Calculations on the aqueous cleavage of the Si-O bond of SiH2(SiH3)-OH (a cluster model of silicon) by water (helped by H3PO4) (3 additional explicit water molecules, 1 M etchant, associative mechanism) with ωB97M-V/SMD//B3LYP-D4 (remark: this method missed its lab check; the change with temperature is unreliable) yield a Gibbs free energy barrier at 80 °C (largest rise from the reactants or any preceding minimum) of 72.5 kJ/mol, a decadic logarithm of the Eyring–Polanyi rate per bond in s⁻¹ at 80 °C with etchant at 1 mol dm⁻³ of 2.1, a Gibbs free energy barrier at 160 °C (largest rise from the reactants or any preceding minimum) of 87.1 kJ/mol and a decadic logarithm of the Eyring–Polanyi rate per bond in s⁻¹ at 160 °C with etchant at 1 mol dm⁻³ of 2.5.
With ωB97M-V/SMD//B3LYP-D4, we obtain for the breaking of the Si-O bond in a cluster model of SiO₂, Si(OH)₂F-OSi(OH)₃, on reaction with H₃PO₄ in the aqueous phase (cluster-continuum, 1 added explicit waters, etchant at 1 M, addition–elimination via an adduct) (remark: this method missed its lab check; the change with temperature is unreliable) a Gibbs free energy barrier at 80 °C (largest rise from the reactants or any preceding minimum) of 63.2 kJ/mol, a decadic logarithm of the Eyring–Polanyi rate per bond in s⁻¹ at 80 °C with etchant at 1 mol dm⁻³ of 3.5, a Gibbs free energy barrier at 160 °C (largest rise from the reactants or any preceding minimum) of 80.9 kJ/mol and a decadic logarithm of the Eyring–Polanyi rate per bond in s⁻¹ at 160 °C with etchant at 1 mol dm⁻³ of 3.2.
With ωB97M-V/SMD//B3LYP-D4, we obtain for the aqueous-phase reaction of OH⁻ with GeH₂(GeH₃)-GeH₃ (Ge cluster model) that breaks the Ge-Ge bond (microsolvated by 2 additional H2O, c(etchant) = 1 mol/L, direct path without an adduct) (remark: this method missed its lab check; the change with temperature is unreliable; ωB97M-V's barriers for Ge and SiGe are far above those from measured etch rates) a Gibbs free energy barrier at 80 °C (largest rise from the reactants or any preceding minimum) of 105.0 kJ/mol and a decadic logarithm of the Eyring–Polanyi rate per bond in s⁻¹ at 80 °C with etchant at 1 mol dm⁻³ of -2.7.
Calculations on the aqueous cleavage of the Si-O bond of Si(OH)3-OC(O)CH3 (a cluster model of deposited SiO2) by acid hydrolysis with H3O⁺ (3 additional explicit water molecules, 1 M etchant, associative mechanism) with ωB97M-V/SMD//B3LYP-D4 (remark: this method missed its lab check; the change with temperature is unreliable; probably too high, as the hydronium must stay beside the bond) yield a Gibbs free energy barrier at 80 °C (largest rise from the reactants or any preceding minimum) of 71.9 kJ/mol, a decadic logarithm of the Eyring–Polanyi rate per bond in s⁻¹ at 80 °C with etchant at 1 mol dm⁻³ of 2.2, a Gibbs free energy barrier at 160 °C (largest rise from the reactants or any preceding minimum) of 89.3 kJ/mol and a decadic logarithm of the Eyring–Polanyi rate per bond in s⁻¹ at 160 °C with etchant at 1 mol dm⁻³ of 2.2.
Calculations on aqueous-phase rupture of the Si–Ge linkage in Si(GeH₃)₂(OH)-GeH₃, a cluster mimicking SiGe, by HF₂⁻ in the presence of NH₄⁺ (3 extra explicit H2O, [preassociated etchant] = 1 M, associative mechanism) with ωB97M-V/SMD//B3LYP-D4 (remark: this method missed its lab check; the change with temperature is unreliable; ωB97M-V's barriers for Ge and SiGe are far above those from measured etch rates) yield a Gibbs free energy barrier at 80 °C (largest rise from the reactants or any preceding minimum) of 70.9 kJ/mol and a log10 of the reaction rate per bond in 1/s from the Eyring equation at 80 °C with the preassociated etchant complex at 1 M of 2.4.
Calculations on Si-H scission by OH⁻ (aq., SiH(GeH₃)F-H cluster for SiGe) (3 additional explicit water molecules, 1 M etchant, associative mechanism) with ωB97M-V/SMD//B3LYP-D4 (remark: this method missed its lab check; the change with temperature is unreliable; rough, as its top isn't a saddle) yield a Gibbs free energy barrier at 80 °C (largest rise from the reactants or any preceding minimum) of 44.2 kJ/mol and a decadic logarithm of the Eyring–Polanyi rate per bond in s⁻¹ at 80 °C with etchant at 1 mol dm⁻³ of 6.3.
Calculations on the breaking of the Ge-O bond in a cluster model of GeO, Ge(OH)-OGeOH, on reaction with H₃PO₄ in the aqueous phase (3 additional explicit water molecules, 1 M etchant, associative mechanism) with ωB97M-V/SMD//B3LYP-D4 (remark: this method missed its lab check; the change with temperature is unreliable; counts from a minimum that may not be reached; rough, as its top isn't a saddle) yield a Δ‡G at 80 °C (greatest increase from the reactants or any preceding local minimum, counting those off the path) of 28.8 kJ/mol, a decadic logarithm of the Eyring–Polanyi rate per bond in s⁻¹ at 80 °C with etchant at 1 mol dm⁻³ of 8.6, a Δ‡G at 160 °C (greatest increase from the reactants or any preceding local minimum, counting those off the path) of 46.0 kJ/mol and a decadic logarithm of the Eyring–Polanyi rate per bond in s⁻¹ at 160 °C with etchant at 1 mol dm⁻³ of 7.4.
Calculations on wet-chemical scission of the organosilicate low-k model compound Si(OH)₂F–CH₃ at its Si–C bond by two molecules of HF in aqueous medium (3 extra explicit H2O, [preassociated etchant] = 1 M, associative mechanism) with ωB97M-V/SMD//B3LYP-D4 (remark: this method missed its lab check; the change with temperature is unreliable; B3LYP-D4 and ωB97M-V disagree, so the saddle may be misplaced) yield a Gibbs free energy barrier at 80 °C (largest rise from the reactants or any preceding minimum) of 148.3 kJ/mol and a log10 of the reaction rate per bond in 1/s from the Eyring equation at 80 °C with the preassociated etchant complex at 1 M of -9.1.
With ωB97M-V/SMD//B3LYP-D4, we obtain for the aqueous cleavage of the Ga-N bond of Ga(OH)F(H2O)-NHGa(OH)2(H2O) (a cluster model of GaN) by water (3 further explicit waters, in pure water, hydrolysis) (remark: this method missed its lab check; the change with temperature is unreliable; the metal has fewer neighbors than in many solids, so may react far more easily than its film; the metal may hold too few waters; ωB97M-V's barriers on metals are below measured ones; forms with a further bridge, which can be much lower, were left out) a Gibbs free energy barrier at 80 °C (largest rise from the reactants or any preceding minimum) of 61.7 kJ/mol, a log10 of the per-bond transition state theory rate in s⁻¹ at 80 °C in pure H2O of 3.7, a Gibbs free energy barrier at 160 °C (largest rise from the reactants or any preceding minimum) of 77.5 kJ/mol and a log10 of the per-bond transition state theory rate in s⁻¹ at 160 °C in pure H2O of 3.6.
Calculations on the aqueous oxidation of the Si-Si bond of SiF3-SiH2CH3 (a cluster model of carbon-doped silicon) by H2O2 (3 further explicit waters, etchant at 1 mol/L, multistep oxidation) with ωB97M-V/SMD//B3LYP-D4 (remark: this method missed its lab check; the change with temperature is unreliable) yield a Gibbs free energy barrier at 80 °C (largest rise from the reactants or any preceding minimum) of 82.5 kJ/mol and a decadic logarithm of the Eyring–Polanyi rate per bond in s⁻¹ at 80 °C with etchant at 1 mol dm⁻³ of 0.7.
Calculations on the breaking of the Cd-Te bond in a cluster model of CdTe, Cd(OH)(H₂O)₂-TeH, on reaction with HCl in the aqueous phase (3 extra explicit H2O, [preassociated etchant] = 1 M, via initial coordination of the entering group to the metal) with ωB97M-V/SMD//B3LYP-D4 (remark: this method missed its lab check; the change with temperature is unreliable; the metal has fewer neighbors than in many solids, so may react far more easily than its film; the metal may hold too few waters; ωB97M-V's barriers on metals are below measured ones) yield a Gibbs free energy barrier at 80 °C (largest rise from the reactants or any preceding minimum) of 57.0 kJ/mol and a log10 of the reaction rate per bond in 1/s from the Eyring equation at 80 °C with the preassociated etchant complex at 1 M of 4.4.
With ωB97M-V/SMD//B3LYP-D4, we obtain for the aqueous cleavage of the Ti-N bond of Ti(OH)3-NH2 (a cluster model of the oxidised surface of a nitride of Ti) by H2O2 (keeping its O-O bond) (3 further explicit waters, etchant at 1 mol/L, a path on which the metal first binds the new group) (remark: this method missed its lab check; the change with temperature is unreliable; the metal has fewer neighbors than in many solids, so may react far more easily than its film; the metal may hold too few waters; ωB97M-V's barriers on metals are below measured ones) a Gibbs free energy barrier at 80 °C (largest rise from the reactants or any preceding minimum) of 40.8 kJ/mol and a decadic logarithm of the Eyring–Polanyi rate per bond in s⁻¹ at 80 °C with etchant at 1 mol dm⁻³ of 6.8.